Calculated properties

Crystal  Space group  Case  Theory  Remark  Result
carborundum  F-43m  Ga substituting for Si at the Si core of a 30° Shockley partial, Burgers vector 1/6⟨112⟩, line along ⟨110⟩, glide plane (111), core structure: glide set, with its core atoms paired along the line, one defect per 12.3 Å of line  r2SCAN  -  distance from Ga to its nearest atom (in the bulk, charge -1) 2.00 Å; Löwdin charge of Ga (in the bulk, charge -1) 0.53 e
hafnium zirconate  Pc  (C(O)–Al(Hf)) defect complex, polar orthorhombic phase, Hf and Zr in alternate (001) planes, charge 0, at a 3-fold site of O, C1 symmetry, atom: the defect's Al, with 3 O and 1 C as neighbours  r2SCAN  -  single-atom (Einstein) wavenumber (stiffest axis, with all other atoms held) 576 cm-1; single-atom (Einstein) wavenumber (middle axis, with all other atoms held) 456 cm-1; single-atom (Einstein) wavenumber (softest axis, with all other atoms held) 335 cm-1
MgZnSe2  P-4m2  Li(Mg) center, atomically ordered alloy, growth limit most favourable to defect formation, lithium and magnesium chemical potentials of -2.1 and -2.88 eV, respectively, measured from the elements  r²SCAN+rVV10 with HSE06 band edges  not checked against measurements  formation energy with Fermi level at valence band top (charge +1) 0.95 eV; formation energy with Fermi level at valence band top (charge -1) 1.61 eV; formation energy with Fermi level in mid gap 0.14 eV
Ti diffusion along the coincidence interface of Rh(111) with Ti-terminated TiN(111)  -  matched at 16:13 surface cells, rotated by 13.9°, TiN strained by -0.4% and -0.4%  RPBE  the same calculation in r2SCAN missed its lab check; an idealized interface; metastable, as the host can rebuild around the defect  energy of the pair of substitutional Ti and a vacancy on Rh sites above the most stable state of Ti there 1.23 eV
the aqueous cleavage of the Si-O bond of SiF3-OAl(OH)3⁻ (a cluster model of a silicate of Al) by OH⁻  -  3 further explicit waters, etchant at 1 mol/L, associative path  PBE0-D3(BJ)/SMD//B3LYP-D4  this method missed its lab check; in ωB97M-V/SMD it lies below a neighboring minimum, so is no barrier from that side; continuum solvation is poor at so high a charge; includes the metal's uptake of water; the metal may hold too few waters; forms with a further bridge, which can be much lower, were left out  Gibbs energy of the first transition state relative to the separated reactants (Si-O forms, 25 °C) 46.2 kJ/mol; Gibbs energy of the second transition state relative to the separated reactants (2 H transfers, 25 °C) 30.5 kJ/mol; Gibbs energy of the fifth transition state relative to the separated reactants (H transfer, 25 °C) 21.2 kJ/mol
gaseous In(OAc)  -  name: (acetato)indium  binary-encounter-Bethe (BEB) theory on G0W0 levels//ωB97X-D3(BJ)  not checked against measurements  total electron-impact ionization cross section at 70 eV 12.3 Å²; total electron-impact ionization cross section at 100 eV 12.3 Å²; total electron-impact ionization cross section at 200 eV 10.4 Å²; total electron-impact ionization cross section at 500 eV 6.44 Å²; total electron-impact ionization cross section at 1000 eV 4.01 Å²
the aqueous cleavage of the Si-H bond of SiH2(SiH3)-H (a cluster model of silicon) by HF2⁻ with NH4⁺  -  3 further explicit waters, etchant at 1 mol/L, its parts already together, associative path  ωB97M-V/C-PCM//B3LYP-D4  this method missed its lab check; the change with temperature is unreliable  log10 of the Eyring rate per bond in s⁻¹ (80 °C, 1 mol/L of preassociated etchant) -0.1
In-Ga-Zn oxide (amorphous, 1:2:1 metal atomic ratio)  -  O atom (neighbours Ga at 1.85 Å (which has 4 O), In at 2.01 Å (5 O), In at 2.09 Å (5 O)), quenched sample no. 5, free of defects, convolved with a 1 eV broadening function, energies calibrated on the observed peak of ZnO  r²SCAN with half a core hole  such values missed their lab check; a learned potential made the glass  onset of the O K-edge absorption (where the cross-section reaches 0.25 Mb) 531.93 eV; centroid of the O K-edge absorption (over 528 to 548 eV) 539.22 eV; peak energy of the O K-edge absorption (1st of 3 peaks) 534.4 eV; peak energy of the O K-edge absorption (2nd of 3 peaks) 538.2 eV; peak energy of the O K-edge absorption (3rd of 3 peaks) 540.9 eV
the aqueous conversion of [Pd(SO4)2(H2O)2]²⁻ (square planar, singlet, ligand bound by 2 sulfuryl O) to [Pd(SO4)2(H2O)]²⁻ (square planar, singlet, ligand bound by 3 sulfuryl O)  -  balanced by liquid water; ligand, in any protonation state: sulfate  ωB97M-V/SMD//B3LYP-D4 with no outer waters  not checked against measurements  standard Gibbs energy change at 25 °C -3.2 kJ/mol
reaction Si2Cl6* → 2 SiCl3* on Si-terminated IrSi(011) (axes b < a < c) precovered with 7.6 Si per nm²  -  1.57 nm² of surface per periodic cell  harmonic transition-state theory on optB88-vdW//rev-vdW-DF2  the same calculation in rev-vdW-DF2 missed its lab check on clean surfaces' barriers; only an estimate, as no saddle converged; may be too fast, as any rise to the separated fragments isn't counted  log10 of the forward rate constant in s⁻¹ (200 °C) 3.3; log10 of the forward rate constant in s⁻¹ (300 °C) 5.0; log10 of the forward rate constant in s⁻¹ (400 °C) 6.2; log10 of the reaction probability per collision from the gas (300 °C) -6.1
tantalum trialuminide  I4/mmm  D0_22, uniaxial-stress compression along [110], lateral stresses relaxed to zero  RPBE  -  true compressive stress (at 12% compressive strain) 58.7 GPa
the gas-phase dissociative ionization e⁻ + AsMe2(tBu) → AsMe2⁺ + tBu + 2 e⁻  -  -  CCSD(T)//ωB97X-D3(BJ)  not checked against measurements  thermochemical threshold energy at 0 K 10.39 eV
rearranged amorphous SiO2 surface with free OH at an adsorbed HCl coverage of 2.8 nm⁻²  -  reaction HCl(g) → HCl(surface, split or whole), simulation cell with a 1.45 nm² cross-section parallel to the surface  HSE06//r²SCAN+rVV10  not checked against measurements; a rebuilt layer, which a real surface needn't reach; its edge-sharing tetrahedra may be unusually reactive; one patch of a glass that a learned potential made  mean reaction energy (from zero up to this coverage) -1.10 eV; mean reaction energy (from 1.4 per nm² up to this coverage) -0.44 eV
Ga(C2H4)(C2H5)2 + CHF3 abstraction channel of the gas-phase Ga(C2H5)3 + CF3 reaction  -  -  PBE0-D3(BJ)//ωB97X-D3(BJ)  -  reaction enthalpy at 298 K -65.9 kJ/mol
rutile (titanium(IV) oxide)  -  Co(Ti) center, net magnetization 4 μB (q = -1), 3 μB (q = -2)  HSE06  the spin is unsure; depends on the cell's size; such values missed their lab check  relaxation energy (charge -1, from the geometry of charge -2) 0.81 eV; Huang Rhys factor (charge -1, from the geometry of charge -2) 19; effective phonon energy (charge -1, along the -1/-2 configuration coordinate) 33 meV; relaxation energy (charge -2, from the geometry of charge -1) 0.80 eV; Huang Rhys factor (charge -2, from the geometry of charge -1) 19; effective phonon energy (charge -2, along the -1/-2 configuration coordinate) 33 meV
dissociation of H from adsorbed BHOC(CH3)(CHC(CH3)(O)), leaving BOC(CH3)(CHC(CH3)(O))* with H* also adsorbed, at Mo(111)  -  -  harmonic transition-state theory on rev-vdW-DF2  this method missed its lab check on barriers  log10 of the forward rate constant in s⁻¹ (200 °C) 11.5; log10 of the forward rate constant in s⁻¹ (300 °C) 11.8; log10 of the forward rate constant in s⁻¹ (400 °C) 12.0; log10 of the backward rate constant in s⁻¹ (300 °C, per site at unit coverages) 10.6
aqueous conversion of [Hf(C2O4)2(OH)2(H2O)]²⁻ (pentagonal bipyramidal, singlet, ligand bound by 4 carboxyl O) to [Hf(C2O4)2(OH)2(H2O)2]²⁻ (dodecahedral, singlet, ligand bound by 4 carboxyl O)  -  balanced by liquid water; ligand, in any protonation state: oxalate  ωB97M-V/SMD//B3LYP-D4 with no outer waters  not checked against measurements  standard Gibbs energy change at 25 °C 24.8 kJ/mol
disilicon dinitride oxide  Cmc21  (N(O)–B(Si)) defect complex, q = +1, S = 1/2, approximately C1 symmetry  PBEsol on HSE06 geometries  -  net spin on all the B atoms 0.00 electrons; net spin on all the N atoms 0.93 electrons; net spin on all the O atoms 0.02 electrons; net spin on all the Si atoms 0.04 electrons
transition structure for formation of RuHF4 and GeH3F via gas-phase ligand exchange of RuF5 with GeH4  -  spin quartet  ωB97X-D3(BJ)  -  magnitude of the imaginary frequency 286 cm-1; Ru-Ge distance (additional bond between the two reactants) 2.96 Å; Ru-Ge Mayer bond order (additional bond between the two reactants) 0.19; total Hirshfeld charge on the first reactant's atoms -0.27 e; net spin population on the first reactant's atoms 3.01
InGaZnO4 (R3m) with Sb on 6.25% of the Ga sites (7.7×10²⁰ cm⁻³)  -  crystal with Ga and Zn in separate layers, periodic array of neutral dopants, at the undoped r2SCAN lattice, site symmetry 3m, no spin-orbit coupling  r2SCAN  not checked against measurements; another form is close in energy, and other methods may prefer it  calculated mean energy of the Sb s level in the gap (above the valence band edge) 1.59 eV; calculated bottom of the Sb s level in the gap (above the valence band edge) 1.50 eV; calculated top of the Sb s level in the gap (above the valence band edge) 1.65 eV; filling of the Sb s level in the gap 100 %; share on Sb of the Sb s level in the gap 29 %
wurtzite GaN  P63mc  As on N's site next to B on Ga's site, charge +2  r2SCAN  -  Bader charge of N (one atom 1.5 Å from the defect's centre) -1.67 e; Bader charge of N (mean over 2 atoms 2.1 Å from the defect's centre) -1.80 e; Bader charge of Ga (one atom 2.9 Å from the defect's centre) 1.47 e; Bader charge of Ga (mean over 2 atoms 3.0 Å from the defect's centre, the lower in value of 2 sorts there) 1.44 e; Bader charge of Ga (one atom 3.0 Å from the defect's centre, the higher in value of 2 sorts there) 1.62 e; Bader charge of Ga (mean over 2 atoms 3.1 Å from the defect's centre) 1.61 e
elemental tin  I41/amd  β-Sn structure, shear on the (110) plane in the [001] direction, all other stress components relaxed  r2SCAN  past the first instability in r2SCAN  true shear stress (at 10.5% shear strain) 2.26 GPa; true shear stress (at 12.2% shear strain) 2.33 GPa; true shear stress (at 14% shear strain) 2.28 GPa; true shear stress (at 17.5% shear strain) 1.80 GPa
AlN(0001) with 3/4 ML of F (1 ML = one per top-layer Al atom)  -  surface Al atom (bonded to F and 3 N; 1.7 Å below the adsorbate-free surface's top heavy atom; one of 3 alike) beside intact adsorbed AlMe3, θ = 1.00 nm⁻²  HSE06 ΔSCF on r²SCAN+rVV10 geometries  its lab check passed, but had no case like this; the slab has an unscreened polarization field; the slab's own field lowers the top's lines by roughly 0.55 eV against the substrate's; a bond of the surface opens  core-level Al 2p3/2 binding-energy shift (relative to the substrate's own line) -0.31 eV
zirconium(IV) silicate  I41/amd  (V(Si)–V(O)) defect complex, charge -3, spin 1/2, about Cs symmetry, nucleus: Zr with 7 O at 2.00 to 2.36 Å, 3.71 Å from the atom with the most spin  r²SCAN on HSE06 geometries  hardly checked against measurements for such a metal; the orbital term is left out, and may be large; the isotropic part lacks core polarization; in a test radical the isotropic part was over 25% off the all-electron value  axial ⁹¹Zr hyperfine coupling b (A∥ = a + 2b) -7.84 MHz